Computed values

According to r²SCAN + SOC, electron carriers in RhNb3(PO4)6 in R3 (remark: The electrons are so heavy that they may hop rather than move in bands, which the calculation assumes) has a 300 K Seebeck coefficient when doped to 1e+18 carriers per cubic centimeter of -720 μV K⁻¹, a 300 K Seebeck coefficient when doped to 1e+19 carriers per cubic centimeter of -521 μV K⁻¹, a 300 K Seebeck coefficient when doped to 1e+20 carriers per cubic centimeter of -323 μV K⁻¹ and a 300 K Seebeck coefficient when doped to 1e+21 carriers per cubic centimeter of -125 μV K⁻¹.

At the r2SCAN level, Ba2P2TeO9 in P-1 shows an electronic dielectric constant of 3.09, a lattice contribution to the static dielectric constant of 8.69, an index of refraction of 1.76, a refractive index anisotropy (Δn) of 0.114, a sub-bandgap reflectance of 0.076 and an electronic polarizability volume of 21.1 Å³ per formula unit.

According to r2SCAN, Heusler Cu2TiAl has a Drude plasma energy of 4.9 eV, a root-mean-square Fermi velocity of 0.55 ×10⁶ m/s, an Allen–Dynes logarithmically averaged phonon energy of 17 meV, an α²F(ω)/ω-weighted RMS phonon energy of 21 meV, an electron-phonon coupling constant λ times mean square phonon energy of 130 meV² and a phonon energy at which the cumulative electron-phonon coupling λ(ω) reaches half its total of 14 meV.

At the r²SCAN + SOC level, Hg3TeS2 in Cc (remark: The undoped crystal's own electrons and holes change the coefficient by 10 μV/K or more up to 10¹⁹ per cm³ at 300 K, up to 10²⁰ at 600 K and up to 10²⁰ at 900 K, and the second set's often at heavier doping and lower temperature too. Those values, of which some even have their sign reversed, hang on the gap, and on giving electrons and holes the same relaxation time. r2SCAN usually makes a gap too narrow) shows a lowest principal conductivity over scattering time at 300 K without doping of 0.55 ×10¹⁸ per Ω m s, a lowest principal conductivity over scattering time at 600 K without doping of 1.7 ×10¹⁸ per Ω m s and a lowest principal conductivity over scattering time at 900 K without doping of 3.2 ×10¹⁸ per Ω m s.

At the r2SCAN level, paraelectric Sn2P2S6 (T = 300 K) shows a κL ∥ a (within one 100 nm grain) of 0.59 W m-1 K-1, a single-grain lattice thermal conductivity κl (b axis, 100 nm grain) of 0.34 W m-1 K-1 and an intragranular κ_lat along the c axis (grain size 100 nm) of 0.47 W m-1 K-1.

At the HSE06 + SOC level, holes in SrScO(AsO4) in C2/c shows a 900 K Seebeck coefficient when doped to 1e+18 carriers per cubic centimeter of 794 μV K⁻¹, a 900 K Seebeck coefficient when doped to 1e+19 carriers per cubic centimeter of 596 μV K⁻¹, a 900 K Seebeck coefficient when doped to 1e+20 carriers per cubic centimeter of 397 μV K⁻¹ and a 900 K Seebeck coefficient when doped to 1e+21 carriers per cubic centimeter of 198 μV K⁻¹.

According to r2SCAN, Pb4ZrTi3O12 in I4mm has an average frequency weighted by the Pb partial VDOS of 75 cm^-1, an average frequency weighted by the Zr partial VDOS of 227 cm^-1, an average frequency weighted by the Ti partial VDOS of 317 cm^-1 and an average frequency weighted by the O partial VDOS of 377 cm^-1.

According to r²SCAN + SOC, electron carriers in Ba3SrSi2O8 in P-3m1 has a 600 K Seebeck coefficient when doped to 1e+18 carriers per cubic centimeter of -692 μV K⁻¹, a 600 K Seebeck coefficient when doped to 1e+19 carriers per cubic centimeter of -494 μV K⁻¹, a 600 K Seebeck coefficient when doped to 1e+20 carriers per cubic centimeter of -299 μV K⁻¹ and a 600 K Seebeck coefficient when doped to 1e+21 carriers per cubic centimeter of -122 μV K⁻¹.